compound & space group & system & theory & remark & result \\
\hline
tetragonal ordered Ta0.375Nb0.625 & P4/mmm & neutral vacant Ta site (site 2 of 2), Nb-rich environment, 32 atoms per supercell & hybrid DFT (HSE06) & doubtful: it includes the strain energy of another functional's geometry & formation energy 3.2 eV \\
CrPd4 & - & (001) film, about 8 Å thick & DFT-PBEsol & not the ground state & net magnetization 0.7 μ_B/atom \\